DFT results

LiMnPO4 (Cmcm), at 300 K by r2SCAN+U -> cubic-to-harmonic force ratio in percent at classical thermal displacements 15, four-phonon percentage of the total scattering rate of heat-carrying phonons 8, coherence contribution to lattice thermal conductivity in percent 7
tetragonal Bi2RuNiZr2 (I-42d), T/K = 600 by r²SCAN -> cubic-to-harmonic force ratio in percent at classical thermal displacements 19, four-phonon percentage of the total scattering rate of heat-carrying phonons 7, coherence contribution to lattice thermal conductivity in percent 6
rhombohedral SnCr3Cu2S8 (R-3m), T/K = 300 by r²SCAN -> cubic-to-harmonic force ratio in percent at classical thermal displacements 18, four-phonon percentage of the total scattering rate of heat-carrying phonons 6, coherence contribution to lattice thermal conductivity in percent 1
Ba2NiTe4O10Cl2 (P-1), at 300 K by r2SCAN+U -> cubic-to-harmonic force ratio in percent at classical thermal displacements 16, four-phonon percentage of the total scattering rate of heat-carrying phonons 9, coherence contribution to lattice thermal conductivity in percent 17